Simulation summary

* clean Ta(110), surface Ta atom (bonded to 10 Ta, and to Si and Cl of the adsorbate; 0.1 Å above the adsorbate-free surface's top heavy atom; Ta-Ta 2.78 to 3.52 Å, Ta-adsorbate Si 2.47 Å, Ta-adsorbate Cl 2.55 Å; one of 2 alike) beside reacted SiCl4 (split into ClSi (on Ta) and 3 × Cl (on Ta)), coverage = 0.81/nm2: r²SCAN ΔSCF on r²SCAN+rVV10 geometries (remark: its lab check passed, but had no case like this; other products may be lower) Ta 4f7/2 core-level binding energy relative to EF (calibrated against one experimental peak) 21.89 eV, Ta 4f7/2 chemical shift referenced to the substrate's own Ta 4f7/2 line 0.33 eV, initial-state Ta 4f7/2 chemical shift referenced to the substrate signal 0.31 eV, final-state relaxation term in BE(Ta 4f7/2) − BE(substrate Ta 4f7/2) 0.02 eV
* bare θ-TaN(0001), ending in Ta, surface Ta atom (bonded to H and 3 N, and to O of the adsorbate; level with the adsorbate-free surface's top heavy atom; one of 2 alike) beside reacted MeOH (split into CH3O (on Ta) and H (on Ta)), coverage = 1.12/nm2: r²SCAN ΔSCF on r²SCAN+rVV10 geometries (remark: its lab check passed, but had no case like this; the surface is metastable, as it has a lower form; its calibration, in a metal, may not carry over; other products may be lower) Ta 4f7/2 core-level binding energy relative to EF (calibrated against one experimental peak) 23.04 eV
* pristine NiAl(110), Ta atom (in a molecule with no bond to the surface; bonded to 5 N) of intact adsorbed Ta(NMe2)5, coverage = 1.08/nm2: PBEsol ΔSCF on r²SCAN+rVV10 geometries (remark: its lab check passed, but had no case like this; its calibration, in a metal, may not carry over; a charge-transfer final state, so the main line may lie higher; less sure for a transition metal in a compound) Ta 4f7/2 core-level binding energy relative to EF (calibrated against one experimental peak) 23.81 eV
* hydroxylated anatase TiO2(001), with 4.7 terminal OH per nm², Ta atom (in C10H31N5Ta; bonded to 5 N, and to O of the surface) of reacted Ta(NMe2)5 (turned into C10H31N5Ta (with H from the slab, on O)), coverage 0.78 per nm²: r²SCAN ΔSCF on r²SCAN+rVV10 geometries (remark: its lab check passed, but had no case like this; the real surface's full reconstruction is left out; its calibration, in a metal, may not carry over; other products may be lower; less sure for a transition metal in a compound) Ta 4f7/2 core ionization energy (relative to the vacuum level of the surface with no adsorbate, calibrated using one experimental peak) 29.84 eV
* bare monoclinic-phase HfO2 (001) substrate, Ta atom (in Cl4Ta; bonded to 4 Cl, and to 2 O of the surface) of reacted TaCl5 (split into Cl4Ta (on Hf and O) and Cl (on Hf)), coverage = 0.95/nm2: r²SCAN ΔSCF on r²SCAN+rVV10 geometries (remark: its lab check passed, but had no case like this; the surface is metastable, as it has a lower form; its calibration, in a metal, may not carry over; other products may be lower; less sure for a transition metal in a compound) Ta 4f7/2 core ionization energy (relative to the vacuum level of the surface with no adsorbate, calibrated using one experimental peak) 32.30 eV
* amorphous InGaZnO4 with 6.9 OH groups/nm², Ta atom (in C6H18N3Ta; bonded to 3 N, and to 2 O of the surface) of the adsorbed product of the step O-H* + O-Ta(NMe2)4* → (O)2Ta(NMe2)3* + HNMe2 (earlier: Ta(NMe2)5 binds at O-H and loses NMe2 as HNMe2), coverage = 0.86/nm2: r²SCAN ΔSCF on r²SCAN+rVV10 geometries (remark: its lab check passed, but had no case like this; one small patch, and a learned potential made the glass; the surface is metastable, as it has a lower form; its calibration, in a metal, may not carry over; the product may have lower forms; less sure for a transition metal in a compound) Ta 4f7/2 core ionization energy (relative to the vacuum level of the surface with no adsorbate, calibrated using one experimental peak) 30.33 eV
* hydroxylated (0001) slab of wurtzite ZnO (bridging OH: 5.6 nm⁻²), Ta atom (in C8H24N4Ta; bonded to 4 N, and to 2 O of the surface) of the adsorbed product of the step O-H* + Ta(NMe2)5 → O-Ta(NMe2)4* + HNMe2, coverage = 0.92/nm2: PBEsol ΔSCF on r²SCAN+rVV10 geometries (remark: its lab check passed, but had no case like this; the slab has an unscreened polarization field; the slab's own field lowers the top's lines by roughly 0.2 eV against the substrate's; its calibration, in a metal, may not carry over; the product may have lower forms; less sure for a transition metal in a compound) Ta 4f7/2 core ionization energy (relative to the vacuum level of the surface with no adsorbate, calibrated using one experimental peak) 27.13 eV
* clean Ir(111), Ta atom (in C8H24N4Ta; bonded to 4 N, and to 2 Ir of the surface) of the adsorbed product of the step Ta(NMe2)5 → Ta(NMe2)4* + NMe2*, coverage = 0.98/nm2: RPBE ΔSCF on r²SCAN+rVV10 geometries (remark: its lab check passed, but had no case like this; its calibration, in a metal, may not carry over; the product may have lower forms; less sure for a transition metal in a compound) Ta 4f7/2 core-level binding energy relative to EF (calibrated against one experimental peak) 23.94 eV